DFT results

## Al2Ti4CO [P-3m1]
GGA-PBEsol results
volumetric mass density: 4.308 g/cc
mean nearest-neighbour (NN) spacing: 2.262 Å
unit cell dimension a: 2.990 Å
c lattice constant: 13.61 Å
⟨d_NN⟩ (O site, 6-fold coordination): 2.105 Å

## Zn3GeO4 [R3m]
rev-vdW-DF2 results
volumetric mass density: 5.545 g/cc
mean nearest-neighbour (NN) spacing: 1.989 Å
unit cell dimension a: 3.331 Å
c lattice constant: 31.12 Å
⟨d_NN⟩ (Zn site, 4-fold coordination): 2.055 Å

## VTiBa2O6 [P4/mmm]
r2SCAN meta-GGA results
volumetric mass density: 6.239 g/cc
mean nearest-neighbour (NN) spacing: 2.141 Å
unit cell dimension a: 3.957 Å
c lattice constant: 7.980 Å
⟨d_NN⟩ (Ba site, 12-fold coordination): 2.806 Å

## A-type yttrium oxide
GGA-PBEsol results
volumetric mass density: 5.660 g/cc
mean nearest-neighbour (NN) spacing: 2.257 Å
unit cell dimension a: 3.637 Å
c lattice constant: 5.783 Å
shortest Y nearest-neighbor distance: 2.185 Å
experiment: Y2O3 (bixbyite, Ia-3): density 5.04 g/cm³

## GeHf2N4 [P21/m]
GGA-PBE results
volumetric mass density: 7.715 g/cc
mean nearest-neighbour (NN) spacing: 1.956 Å
unit cell dimension a: 8.008 Å
b-axis length: 3.386 Å
c lattice constant: 8.670 Å
conventional-cell β: 117.2 deg

## MgAgInSn [F-43m]
GGA-PBEsol results
volumetric mass density: 6.874 g/cc
mean nearest-neighbour (NN) spacing: 3.061 Å
unit cell dimension a: 7.070 Å
⟨d_NN⟩ (In site, 8-fold coordination): 3.061 Å

## AgCuAu [I4mm], at 16 GPa
r2SCAN meta-GGA results
volumetric mass density: 14.45 g/cc
mean nearest-neighbour (NN) spacing: 2.611 Å
⟨d_NN⟩ (Au site, 14-fold coordination): 2.870 Å

## Ga4TeSeS2 [P3m1]
PBE+D3(BJ) results
remark: doubtful
volumetric mass density: 4.696 g/cc

## ReTi2WS8 [P-6m2]
PBE+D3(BJ) results
volumetric mass density: 5.663 g/cc
mean nearest-neighbour (NN) spacing: 2.407 Å
unit cell dimension a: 3.233 Å
c lattice constant: 23.40 Å
⟨d_NN⟩ (Ti site, 6-fold coordination): 2.409 Å

## NbZr2HfSe8 [Pmm2]
GGA-PBEsol results
volumetric mass density: 6.654 g/cc
mean nearest-neighbour (NN) spacing: 2.649 Å
unit cell dimension a: 4.545 Å
b-axis length: 4.546 Å
c lattice constant: 13.11 Å
mean distance between the Se site and its first-shell neighbors: 2.909 Å

## 3C-gallium phosphide
GGA-PBEsol results
volumetric mass density: 4.167 g/cc
mean nearest-neighbour (NN) spacing: 2.353 Å
unit cell dimension a: 5.435 Å
⟨d_NN⟩ (P site, 4-fold coordination): 2.353 Å
experiment: density 4.129 g/cm³ (300 K), a = 5.451 Å (zincblende, 300 K)

## NiSn4 [Ccce]
GGA-PBE results
volumetric mass density: 7.553 g/cc
mean nearest-neighbour (NN) spacing: 2.737 Å
unit cell dimension a: 6.360 Å
b-axis length: 11.62 Å
c lattice constant: 6.351 Å
⟨d_NN⟩ (Ni site, 8-fold coordination): 2.744 Å